Computed values

the gas-phase dissociative ionization e⁻ + TeMe(SiH3) → Te(SiH3) + CH3⁺ + 2 e⁻ by CCSD(T)//ωB97X-D3(BJ) (remark: not checked against measurements) → thermochemical threshold energy at 0 K 11.98 eV
polar orthorhombic (Pca21) Hf0.5Zr0.5O2 with Ga on 6.25% of the cation sites and compensating vacancies on 1.56% of the O sites, clamped to the polar phase's (001) plane at -2% biaxial strain, in its own lowest orientation, one quasi-random Hf15Zr15Ga2O63 cell by LDA (remark: not checked against measurements) → energy relative to the polar Pca21 film -22.7 meV per formula unit
HfZrO4 (HZO) (#7), oxygen vacancy defect paired with a hydrogen interstitial defect, polar orthorhombic phase, Hf and Zr in alternate (001) planes, charge -2, at a 3-fold site of O, C1 symmetry, local vibrational mode: the highest of 2 by r²SCAN → harmonic wavenumber 1586 cm-1, harmonic wavenumber (D in place of the defect's H) 1126 cm-1
solid Ti(C13H28N3)(C5H5)2 (C13H28N3 has SMILES CC(C)N=C([N-]C(C)C)N(C(C)C)C(C)C), crystalline molecular solid, P21/c symmetry, primitive-cell Z = 4 by rev-vdW-DF2 → density 1.259 g/cm³, lattice constant along the unique axis 28.813 Å
B1-SrO/B1-BaO (110) superlattice, 3 and 1 cation planes in turn, stress-free, space group Pmmm by PBEsol (remark: not checked against measurements) → lowest zone-center optical phonon (16-atom cell, no LO-TO splitting) 61 cm-1, highest zone-center optical phonon (16-atom cell, no LO-TO splitting) 411 cm-1
the reaction Zn(Me-amd)* → Zn* + Me-amd* on Ru(0001), Me-amd: N,N'-dimethylacetamidinate by harmonic transition-state theory on RPBE//rev-vdW-DF2 → log10 of the forward rate constant in s⁻¹ (200 °C) 12.3, log10 of the forward rate constant in s⁻¹ (300 °C) 12.3, log10 of the forward rate constant in s⁻¹ (400 °C) 12.3, log10 of the backward rate constant in s⁻¹ (300 °C, per site at unit coverages) 8.5
unimolecular decomposition of the isolated HfCl4(OH2) cation to HfCl4 + H2O⁺ by ωB97M-V//ωB97X-D3(BJ) (remark: not checked against measurements) → dissociation energy at 0 K 2.93 eV
4H-SiC(000-1) with bilayer-height steps and H termination away from the reaction site, reaction CH3* + H* → CH4(g) (recombinative desorption) at an atom of a step's edge and a top atom bonded to it (Si-CH3 and C-H), 2.62 nm² surface cell by r2SCAN+rVV10 (remark: not checked against measurements) → reaction energy (to the separated products) 2.57 eV, reaction energy (to the adsorbed products, before desorption) 2.39 eV, desorption energy of the gaseous product 0.18 eV
Ga-Zn-O in the amorphous phase (Ga:Zn at. ratio 1:5), Zn atom (bonded to 2 O and 1 H; to 3 O without the defect; 1.75 Å from the defect) at an O vacancy holding one H (charge -1; as H on metal; the missing O was bonded to 4 Zn; nearest metals Zn at 1.8 Å, Zn at 1.8 Å, Zn at 2.2 Å, Zn at 2.7 Å and Zn at 3.3 Å) by r²SCAN (remark: such values missed their lab check; a learned potential made the glass; metals trap two of the electrons, and in HSE06 such forms are almost never as stable as charge +1; the sign means little, as η is near 1) → quadrupole coupling C_Q of ⁶⁷Zn -43.8 MHz, field-gradient asymmetry η 0.94
proton bound to O at the head-to-tail 90° domain wall on (101) in tetragonal PbTiO3, defect at (0.5, 0.5, 0) in the nonpolar prototype cell, charge +1, areal density on the wall of 1 per 89 Å² by PBEsol on r2SCAN+rVV10 geometries (remark: not checked against measurements; the periodic cell distorts the wall's potential step; uncorrected for its images' field, which can attract the wall) → binding energy to the wall (positive if they attract) 0.130 eV, size of its energy difference between the two domains 0.014 eV
gas-phase dissociation ZnEt(OSiMe3)⁻ → ZnEt + OSiMe3⁻ by ωB97M-V//ωB97X-D3(BJ) (remark: not checked against measurements; the ion is at best metastable) → dissociation energy at 0 K 1.63 eV
MoCl3(ads) → MoCl2(ads) + Cl(ads) on Si-terminated Mo5Si3(110) by harmonic transition-state theory on optB88-vdW//rev-vdW-DF2 (remark: the same calculation in rev-vdW-DF2 missed its lab check on barriers) → log10 of the forward rate constant in s⁻¹ (200 °C) 5.3, log10 of the forward rate constant in s⁻¹ (300 °C) 6.5, log10 of the forward rate constant in s⁻¹ (400 °C) 7.4, log10 of the backward rate constant in s⁻¹ (300 °C, per site at unit coverages) 5.2
Cu (Fm-3m), Mg-N pair (Mg on Cu's site and interstitial N), 108-site supercell, 2.00 Å apart, sharing 4 host neighbours, N beside 5 Cu by r²SCAN → change in the relaxation volume on pairing 0.0 Å³, largest displacement of a host atom 0.18 Å, Bader charge of Mg 1.55 e, shortest Mg-Cu distance 2.52 Å, displacement of Mg off the lattice site 0.13 Å, Bader charge of N -1.35 e
Ti (titanium) (#194), shear plane (0001), shear direction [1-100], remaining stresses zero by r²SCAN (remark: in r2SCAN the structure is unstable, or nearly so, even before it's strained) → shortest Ti-Ti distance (among the unstrained crystal's neighbours, at the highest stress) 2.68 Å, longest Ti-Ti distance (among the unstrained crystal's neighbours, at the highest stress) 3.19 Å
bond scission in SiHCl3* yielding SiCl3* + H* on Si-terminated TiSi(210) (axes chosen so that b < c < a) by optB88-vdW//rev-vdW-DF2 (remark: the same calculation in rev-vdW-DF2 missed its lab check) → activation barrier from the adsorbed reactant 0.02 eV, energy of the transition state relative to the gas-phase reactant -1.38 eV
bare Ag(111), ordered monolayer of the phosphonic acid C18H39O3P (R-PO(OH)2 → RPO3H* + ½ H2, R = octadecyl), 3.47 molecules per nm², 1 per cell by optB88-vdW on rev-vdW-DF2 geometries (remark: this kind of calculation missed its lab check; such changes were mostly too negative; noisy by about 0.05 eV) → change in work function on coating -0.56 eV
reaction Ru(Cp)* → Ru(cyclo[CCHCHCHCH])* + H* on Ru/Si-terminated CsCl-type RuSi(110) by optB88-vdW//rev-vdW-DF2 (remark: this method puts whole depositions too far uphill) → reaction energy (each species adsorbed separately) 0.79 eV
electron-induced dipolar dissociation of gaseous SOF3 into F⁻ and SOF2⁺ by CCSD(T)//ωB97X-D3(BJ) (remark: not checked against measurements) → thermochemical threshold energy at 0 K 9.70 eV
BCl3 + SiHCl3 → BCl2SiCl3 + HCl (silylation, gas phase) by r2SCAN-D4//ωB97X-D3(BJ) (remark: not checked against measurements) → activation enthalpy at 298 K (from separated reactants, singlet path) 169.4 kJ/mol
TiAl3 (titanium trialuminide) (#139), oxygen interstitial migration, along the fastest axis, almost isotropic, H2O and H2 partial pressures of 1 bar each, dilute-solution approximation, compound formation neglected by PBEsol + harmonic transition-state theory on rescaled r2SCAN geometries and vibrations (remark: not checked against measurements) → log10 of the permeability in atoms/(m s) (100 °C) 13.5, log10 of the permeability in atoms/(m s) (400 °C) 16.6, log10 of the permeability in atoms/(m s) (800 °C) 18.3
the gas-phase ion-pair formation e⁻ + MoCl2(CO)2 → MoCl2(CO)⁻ + CO⁺ + e⁻ by CCSD(T)//ωB97X-D3(BJ) (remark: not checked against measurements) → thermochemical threshold energy at 0 K 13.14 eV
amorphous In-Ga-Zn-O (In:Ga:Zn = 1:3:6), Ga atom (neighbours O at 1.83, 1.91, 1.93, 1.99 and 2.08 Å; nearest metal Zn at 2.74 Å), defect-free, melt-quenched sample 4 by HSE06 ΔSCF on r2SCAN geometries (remark: not checked against measurements; a learned potential made the glass) → core-level Ga 2p binding-energy shift (relative to its element's mean in the defect-free film) 0.00 eV
gas-phase ion-pair formation e⁻ + Mg(OMe) → Mg⁺ + OCH3⁻ + e⁻ by B2GP-PLYP-D3(BJ)//ωB97X-D3(BJ) (remark: not checked against measurements) → thermochemical threshold energy at 0 K 8.59 eV
m-phase Hf0.5Zr0.5O2 (P21/c) containing indium at 12.5% and tantalum at 12.5% of all cations, cell and ions relaxed to zero stress, single Hf12Zr12In4Ta4O64 SQS cell by LDA (remark: not checked against measurements) → energy relative to the polar Pca21 phase -33.0 meV per formula unit